DFT results

At the r2SCAN level, tetragonal Au$_2$RuSn in P4/mmm shows a K$_0$ of 170 GPa.
According to HSE06, tetragonal LiBiF$_4$ in I4$_1$/a has a calculated minimum direct band gap of 6.54 eV.
According to r2SCAN, monoclinic AsSe$_2$ in C2 has a net spin moment of 0.00 Bohr magnetons per atom.
At the r2SCAN level, orthorhombic NbFeAl in Amm2 shows a modulus of rigidity (G) of 99 GPa and a Young's modulus E of 245 GPa.
When MnAlGe (Cu2Sb type, P4/nmm) is measured, the ordered moment is 1.7 μB (for Mn, M(I) site). When MnAlGe (P4/nmm) is measured, the saturation magnetisation is 0.36 T. At the r2SCAN level, orthorhombic MnAlGe (manganese aluminum germanide) in Fdd2 shows a largest atom-resolved magnetic moment of 2.56 Bohr magnetons, a μ$_{0M}$ of 0.00 T, a magnitude of the spin polarisation of the Fermi-level density of states of 0.00 % and an energy of the lowest non-ferromagnetic order relative to the ferromagnetic state of -101 meV per magnetic atom.
At the r2SCAN level, orthorhombic LaIrO$_3$ in Pnma shows a density of 9.89 g/cm³, a decomposition energy (negative if stable) of 75 meV/atom and an energy of cohesion of 6.15 eV per atom.
At the r2SCAN with independent particles and HSE06's gap level, triclinic Hf$_{15}$SiO$_{32}$ in P1 (gap: HSE06, wavelength: 589, thickness: 500) shows a variation of the optical absorption onset with polarisation of 0.45 eV, an absorption coefficient at 589 nm of 0.00 per μm, a theoretical maximum solar cell efficiency for a film 500 nm thick of 0.0 %, an independent-particle electronic dielectric constant of 4.19 and an Abbe's number of 49.7.
At the r2SCAN level, pyrochlore lutetium stannate shows a density of 8.50 g/cm³, a decomposition energy (negative if stable) of -18 meV/atom and an energy of cohesion of 5.98 eV per atom.